When the Ti-In compound Ti7In4 (R-3m) (uniaxial strain ε = +1% along [0001]) is calculated with r2SCAN (remark: doubtful), the max. atomic spin moment ms is 0.666 Bohr magnetons.
When Ga2Te5 (digallium pentatelluride) (Cmc21) (uniaxial strain ε = +0.8% along [100]) is calculated with HSE06+D3, the V/N is 32.8 A^3/atom.
When ordered WSe0.5Te1.5 (Pm) (+2.25% biaxial (001) strain at constant perpendicular cell length) is calculated with HSE06+D3(BJ), the calculated band gap is 0.00 eV.
We ran r2SCAN on the Rh-Mg-Sn compound Rh2Mg2Sn (P-3m1) and found that its C33 is 159.7 GPa, its C44 is 38.04 GPa, its Poisson's ratio (Hill) is 0.311, its polycrystalline longitudinal elastic wave velocity vl is 4.964 km/s, its vt (polycrystal) is 2.599 km/s and its Debye characteristic temperature from elastic data is 328.1 K.